Calculated properties

crystal	functional	result
O adsorbed on monolayer Co on Ir(111) under -4.8% strain	HSE06 (VASP, free layers: 2, layers: 4)	E_ads(O) from 1/2 to 1 ML -0.92 eV
Σ9(114) iridium grain boundary with phosphorus in interstice 1 and hydrogen in interstice 3	r2SCAN	segregation energy per point defect -1.38 eV; boundary energy γ 0.31 J m-2; excess volume per unit grain boundary area 0.717 angstrom
a Σ19(116) grain boundary in Mo with C in hole 3 and S for its roomy atom and C for its tight atom	PET-MAD (a learned potential)	segregation energy per point defect -1.15 eV; boundary energy γ 0.0800 J m-2; excess volume per unit grain boundary area 0.892 angstrom
Si⁰–Si³⁺–O pathway for silicon migration in model A of the Si(001)–SiO2 interface (case 1: r_Si–Si = 2.39 Å, θ_Si–O–Si = 118°)	HSE06 (CP2K, on relaxed structures, arrangements: 3)	E_form vs. the atom in crystalline Si 3.67 eV